Computed values

decomposition of adsorbed CCN to adsorbed CN and adsorbed atomic carbon on the Ru(10-15) surface by RPBE//rev-vdW-DF2 -> activation energy from the adsorbed reactant 1.01 eV
amorphous SiO2 with 4.1 Si-CH3 groups/nm², C atom (in C2H5; bonded to 3 H and C) of reacted AlEt3 (split into C4H10Al (on O) and C2H5 (on Si)), adsorption density 0.69 nm⁻² by HSE06 ΔSCF on r2SCAN+rVV10 geometries (remark: its lab check passed, but had no case like this; one small patch, and a learned potential made the glass; other products may be lower) -> C 1s XPS peak position on a binding-energy scale zeroed at the adsorbate-free surface's vacuum level and calibrated with one measured line 290.06 eV
cubic scandium sesquioxide, Mg interstitial defect, chemical potentials referenced to the elemental phases by HSE06 (remark: a lower state may be missing; not checked against measurements) -> formation energy (E_F = E_g/2) -0.01 eV, most stable charge state with the Fermi level at midgap 2 e, E_f(q = +2, E_F = E_VBM) -5.74 eV, E_f(q = +1, E_F = E_VBM) -0.89 eV, E_f(q = 0, E_F = E_VBM) 4.25 eV
reaction HfCpN* → HfN* + (Cp)* on Hf/N-terminated HfN(100) by r2SCAN+rVV10//rev-vdW-DF2 (remark: this method puts whole depositions too far uphill; the program warned about an electronic state) -> ΔE_rxn (species adsorbed separately) 0.59 eV
atomic C adsorbed on Ru/Si-terminated CsCl-type RuSi(110) by rev-vdW-DF2 -> d_min(C–Si), adsorbate C to surface Si 1.82 Å, d_min(C–Ru), adsorbate C to surface Ru 2.17 Å
moly disilicide (I4/mmm, No. 139), vacancy-assisted Li migration, occupying the Si lattice site, associated with a missing Si atom by RPBE on r2SCAN geometries (remark: not checked against measurements; may not be converged with the cell's size) -> impurity–vacancy binding energy (positive if attractive) -0.56 eV
In4AsP3 (P-43m, No. 215), Ta interstitial defect, atomically ordered alloy by G0W0 from r2SCAN + r2SCAN+rVV10 relaxation energies (remark: a lower state may be missing; spin-orbit coupling matters here, and is left out; less sure for a partly filled d or f shell; a charge may not be stable; an unsure finite-size correction; not converged with the cell's size; not checked against measurements) -> (5+/4+) thermodynamic transition level above the valence band edge 0.30 eV
bare W(110), reaction [C4H10O3P]H* + Hf(NMe2)4 → [C4H10O3P]Hf(NMe2)3* + HNMe2 (Hf(NMe2)4 = tetrakis(dimethylamido)hafnium) at a full inhibitor layer of butylphosphonic acid (bound by BuPO3H2 → PC4H10O3* + ½ H2; 5.4 per nm²), less one molecule per cell,, 1.48 nm² cell, gas at 10 Pa by transition-state theory on r2SCAN+rVV10 (remark: not checked against measurements; a chelated product may be lower; a product has no bond to the surface, and might desorb; the reference layer relaxed to a lower form; with estimated vibrations) -> decadic logarithm of the reverse reaction rate constant, k in s⁻¹, at 250 °C 10.1
ZrCl4 + H2O2 → Zr(OOH)Cl3 + HCl protolysis transition state in the gas phase, along the singlet reaction coordinate by ωB97X-D3(BJ) -> bond-breaking Zr···Cl distance 2.72 Å, Mayer bond order for the Zr-Cl bond being cleaved 0.47, bond-breaking H···O distance 1.41 Å, Mayer bond order for the H-O bond being cleaved 0.25, d(Zr–O) of the forming bond 2.15 Å, Mayer bond order of the developing zirconium–oxygen bond 0.88
GaAs (F-43m), ordered alloy with P on 1 of 8 As sites, neutral Ga8As7P cell of symmetry F-43m, in tension along [111], other stresses relaxed by r2SCAN -> min. Ga-P distance at max. stress (neighbors defined at zero strain) 2.4 Å, length of the longest original Ga–P bond at the stress maximum 2.81 Å, min. Ga-As distance at max. stress (neighbors defined at zero strain) 2.46 Å, length of the longest original Ga–As bond at the stress maximum 2.83 Å
Σ11 (995)/(-3 -3 13)[1-10] asymmetric tilt grain boundary in fcc Cu by r2SCAN (remark: this method missed its lab check; may depend on the cell's size) -> γ_GB 0.689 J/m², ΔV/A 0.11 Å
H3PO4 + Ge(OH)3(NHGeH3) = P(O)(OH)2(OGe(OH)3) + GeH3(NH2) (aqueous, forward reaction), undissociated solutes at 1 mol L⁻¹ in pure water, no explicit solvent molecules by r2SCAN-D4/SMD//B3LYP-D4 (remark: checked against only a few measurements) -> change in Gibbs energy on reaction at 25 °C -11.7 kJ mol⁻¹
the reaction (EtCp)* → cyclo[C(CHCH3)CHCHCHCH]* + H* on Al/Ni-terminated NiAl(110) by harmonic transition-state theory on rev-vdW-DF2 (remark: this method missed its lab check on barriers) -> log10(k_1/s⁻¹), forward step, T = 200 °C 5.9, log10(k_1/s⁻¹), forward step, T = 300 °C 7.1, log10(k_1/s⁻¹), forward step, T = 400 °C 8.0, log10 of the backward rate constant in site⁻¹ s⁻¹ at 300 °C and unit coverages 8.0
non-crystalline In-Ga oxide of metal composition In:Ga = 1:1, O atom (bonded to 3 In and 1 Ga; 3.44 Å from the defect) at interstitial H (charge -1; as a hydroxyl; nearest metals In at 2.4 Å, In at 2.5 Å, Ga at 2.8 Å, In at 2.9 Å and In at 3.0 Å) by r2SCAN (remark: not checked against measurements; a learned potential made the glass; it may ionize in a larger cell; metals trap two of the electrons, and in HSE06 such forms are almost never as stable as charge +1; includes a lasting rearrangement of the glass; without the cell's charged background, about 0.2 eV higher per unit of positive charge; with the core hole its sign may differ) -> O 1s BE shift (initial state only) vs. mean O BE of the defect-free film -0.57 eV, O 1s binding energy shift in the initial-state approximation, relative to the same atom without the defect -0.16 eV
amorphous InGaZnO4 of low density (5.24 g/cm³), O atom (neighbours Ga at 1.89 Å (which has 4 O), Zn at 2.05 Å (4 O), In at 2.15 Å (5 O), In at 2.33 Å (4 O); 3.13 Å from the defect) at an O vacancy (charge +1; the missing O was bonded to 2 In and 2 Zn; nearest metals In at 1.8 Å, In at 2.1 Å, Zn at 2.2 Å, Zn at 2.3 Å and Ga at 3.4 Å) by LAK on r2SCAN geometries (remark: a learned potential made the glass; this form is never the stable one in HSE06) -> site-projected s spin magnetisation (PAW sphere) 0.004 electrons, atomic p spin population (PAW sphere) 0.050 electrons
gaseous PH2(OEt), name: ethoxyphosphine by ωB97M-V//ωB97X-D3(BJ) -> phosphorus 3p content of the orbital vacated by vertical electron removal 63 %, phosphorus 3s content of the orbital vacated by vertical electron removal 15 %, hydrogen 1s content of the orbital vacated by vertical electron removal 10 %, oxygen 2p content of the orbital vacated by vertical electron removal 5 %, r.m.s. radius of the orbital that loses an electron on vertical ionisation 1.5 Å
monoclinic (P21/c) ZrO2 with Al on 3.12% and Sc on 3.12% of cation sites and compensating vacancies on 1.56% of O sites, 0 GPa, Zr30AlScO63 quasirandom supercell, single configuration by r2SCAN -> mean static dielectric constant at fixed strain 19.9, lowest principal static κ at fixed strain 16.9, intermediate principal clamped static permittivity ε^S 20.9, largest principal static ε_r at constant strain 21.9
HCl/Pd(111), clean surface, coverage 0.95 per nm², reacted: split into Cl (on Pd) and H (on Pd), 1 Cl-H bond opened by vdW-DF2 -> d_min(Cl_ads-Pd_surf) 2.51 Å
benzaldehyde adsorbed on hydroxylated α-Al2O3(0001), with 15.3 bridging OH per nm², adsorbed as the whole molecule, 0.73 per square nanometre by HSE06-D3//r2SCAN+rVV10 (remark: not checked against measurements) -> E_slab+ads − E_slab − E_ads,free -0.91 eV
Cl atom transfer from adsorbed AlH3Cl to the Al-terminated Al3Ti(110) surface, leaving AlH3* by RPBE//rev-vdW-DF2 -> activation energy from the adsorbed reactant 0.34 eV
zinc monoxide, N substituting for O, total magnetic moment 2 μB for q = +1 and 1 μB for q = 0 by r2SCAN (remark: one charge is never the lowest (negative U); one charge would lose its carrier to a band) -> generalised configuration coordinate offset ΔQ between the +1 and 0 charge states 1.40 amu^½ Å, largest shift in atomic position between the relaxed +1 and 0 charge states 0.06 Å
association complex formed by Ti(CH3)Cl3 and BH3 in the gas phase before they exchange ligands to yield TiH(CH3)Cl2 and BH2Cl, singlet state by PW6B95-D3(BJ)//ωB97X-D3(BJ) (remark: not checked against measurements) -> 298 K enthalpy referenced to the isolated reactants -147.7 kJ mol⁻¹
zinc-blende-type Al0.83Sc0.17N alloyed with Y at a cation fraction of 8.33%, 0 GPa, Al36Sc8Y4N48 quasirandom supercell, single configuration by LDA (remark: not checked against measurements) -> relative energy with respect to the wurtzite phase 88.2 meV per formula unit
NiCp(NO) adsorbed on Ni/Si-terminated NiSi(010) (axes b < a < c) by RPBE//rev-vdW-DF2 (remark: the same calculation in rev-vdW-DF2 missed its lab check on binding energies) -> harmonic Gibbs free energy of adsorption at 10 Pa and 200 °C -0.01 eV, harmonic Gibbs free energy of adsorption at 10 Pa and 300 °C 0.27 eV, harmonic Gibbs free energy of adsorption at 10 Pa and 400 °C 0.54 eV